## 4H-silicon carbide, (Al(Si)–Al(Si)) defect complex, 4H polytype, charge -1, spin 1/2, on the hexagonal site of Si and the hexagonal site of Si, about Cs symmetry, nucleus: C with 3 Si at 1.85 to 1.87 Å and 1 Al at 2.01 Å, 3.14 Å from the atom with the most spin, mean of 2 alike
hybrid DFT (HSE06) results
¹³C Fermi contact term a: 18.5 MHz
¹³C anisotropic hyperfine parameter b (A∥ = a + 2b): 16.3 MHz
integrated spin magnetization in the atom's Voronoi volume: 0.155 electrons
s-orbital spin population in the atom's PAW sphere: 0.005 electrons
integrated p spin density inside the atomic PAW sphere: 0.091 electrons

## C [Fd-3m], S on C's site, charge -1, spin 1/2, about C2v symmetry, nucleus: C with 4 C at 1.52 to 1.55 Å, 2.54 Å from the atom with the most spin, mean of 2 alike
hybrid DFT (HSE06) results
remark: probably depends on the cell's size
¹³C Fermi contact term a: 25.3 MHz
¹³C anisotropic hyperfine parameter b (A∥ = a + 2b): 0.65 MHz
integrated spin magnetization in the atom's Voronoi volume: 0.010 electrons
s-orbital spin population in the atom's PAW sphere: 0.003 electrons
integrated p spin density inside the atomic PAW sphere: -0.002 electrons